1. RbCdIrBr4Cl2 (C2): HSE06 highest Gamma-point phonon wavenumber of the calculated cell 315.8 cm^-1, energy relative to the composition-weighted average of RbCdIrCl6 and RbCdIrBr6 in their P312 forms -0.405 meV/atom
2. N3Ti2W2 (#139): HSEsol DOS within ~0.2 eV of EF 0.265 states/eV per atom
3. Ca3Y (#221): WC DOS within ~0.2 eV of EF 2.128 states/eV per atom, Fermi velocity averaged over the Fermi surface 1.923 10⁵ m/s
4. CuHfSi2 (#129), (001) biaxial strain, ε∥ = +2.4%, ε⊥ = 0: PET-OMat-S (machine-learned potential) strain energy 17.03 meV/atom, average in-plane stress (tensile positive) 7.045 GPa